one boron atom introduced into the amorphous W2N structure, in one cell, at the most stable site, with nearby atoms W 2.23, W 2.23, W 2.24, W 2.25, W 2.29, W 2.36, W 2.53 Å away, without zero-point energy by RPBE on rescaled r2SCAN geometries (remark: not checked against measurements; a learned potential made the glass) => ΔE_sol per atom at the most stable site, referenced to α-B (rhombohedral) -2.01 eV